DFT (PBEsol) gives FeCo2NiB2 [Cm, #8] a mean nearest-neighbour (NN) distance of iron for a coordination number of 15 of 2.443 angstrom and a mean nearest-neighbour (NN) distance of cobalt for a coordination number of 15 of 2.441 angstrom.